Computed values

SiO2 [Fddd], (001) in-plane biaxial strain of +0.5% / DFT-PBEsol / reciprocal of the direction-averaged inverse hole effective mass 2.329 mₑ / E_strained − E_unstrained 0.209 meV atom⁻¹ / mean biaxial stress (tension positive) 0.656 GPa
rutile GeO2 [P42/mnm] / DFT-PBE / reciprocal of the direction-averaged inverse hole effective mass 1.315 mₑ
ZrHfO4 [P21/m] / DFT-r2SCAN (remark: doubtful) / reciprocal of the direction-averaged inverse hole effective mass 1.628 mₑ
In4Se3S [R3m], -2.4% biaxial (0001) strain at constant perpendicular cell length / PBE+D3(BJ) / reciprocal of the direction-averaged inverse hole effective mass 0.166 mₑ / mean biaxial stress (tension positive) -2.349 GPa
Ge8SSe7 [Pm] / DFT-PBE / reciprocal of the direction-averaged inverse hole effective mass 0.393 mₑ
InAlO3 [I4/mcm] / DFT-PBEsol (remark: doubtful) / reciprocal of the direction-averaged inverse hole effective mass 2.318 mₑ
Zn4MgS5 [R3m], 4 GPa / DFT (LDA) / reciprocal of the direction-averaged inverse hole effective mass 0.439 mₑ
ScNaO2 [I41/amd] / vdW-DF / reciprocal of the direction-averaged inverse hole effective mass 1.504 mₑ
PbB2GeO6 [R-3] / DFT-PBE / reciprocal of the direction-averaged inverse hole effective mass 1.937 mₑ
AgCsP2S6 [Imm2] / DFT-PBEsol (remark: doubtful) / reciprocal of the direction-averaged inverse hole effective mass 1.466 mₑ
GeHf2N4 [P21/m] / DFT (LDA) (remark: doubtful) / reciprocal of the direction-averaged inverse hole effective mass 1.252 mₑ
Ga3In2P5 [R3m] / DFT-PBEsol / reciprocal of the direction-averaged inverse hole effective mass 0.203 mₑ